rhombohedral silver bismuth selenide by MACE-MPA-0 (machine-learned potential) -> formation energy from the elements -0.29 eV atom⁻¹ [lab value: AgBiSe2 (P-3m1): formation enthalpy = -94.1 kJ/mol (298 K, EMF)]
kesterite-type Cu₂ZnGeTe₄ by HSE06 hybrid DFT (remark: doubtful: it includes the strain energy of another functional's geometry) -> formation energy from the elements -0.31 eV atom⁻¹
Ni₅CuGe₂ (R-3m) by r2SCAN meta-GGA -> formation energy from the elements -0.17 eV atom⁻¹
C₄H₉As₇ (P2₁/m) by rVV10 -> formation energy from the elements 0.25 eV atom⁻¹
Co4Pd3Ni2 (C2/m) by PET-OMat-S (machine-learned potential) -> formation energy from the elements 0.04 eV atom⁻¹
Cs4MoS4 (P-43m) by AM05 -> formation energy from the elements -1.02 eV atom⁻¹
gallium(II) sulfide (P6₃/mmc), wurtzite-type initial configuration by DFT (PBEsol) -> formation energy from the elements -0.36 eV atom⁻¹ [lab value: GaS (hexagonal, P63/mmc): formation enthalpy = -209.2 kJ/mol, or -1.084 eV/atom (298 K)]
Li₃MgAl₄ (P-4m2) by PET-OMAD-S (machine-learned potential) -> formation energy from the elements -0.08 eV atom⁻¹
Cs₂TiF₂Br₂Cl₂ (Fmmm) by r2SCAN meta-GGA -> formation energy from the elements -2.51 eV atom⁻¹
MnIr₄Ge₆ (I-42m) by vdW-DF-cx (remark: not the ground state; doubtful: it includes the strain energy of another functional's geometry) -> formation energy from the elements -0.20 eV atom⁻¹
Pt₆In (R-3) by DFT (PBEsol) -> formation energy from the elements -0.04 eV atom⁻¹
La₂CoRu₂Ni (C2/m) by DFT (PBEsol) -> formation energy from the elements -0.17 eV atom⁻¹